Computed values

Crystal, System, Theory, Remark, ¹³⁹La isotropic hyperfine coupling constant [MHz], Anisotropic ¹³⁹La hyperfine coupling constant b (A∥ = a + 2b) [MHz]
A-type lanthanum(III) oxide, "complex formed by Hf on the La site and Hf on the La site, charge -1, spin 1/2, about C1 symmetry, nucleus: La with 7 O at 2.37 to 3.10 Å, with the most spin", PBEsol on HSE06 geometries, this charge is never the stable one; the cell is far too small for this state; the isotropic part lacks core polarization, 63.1, 7.79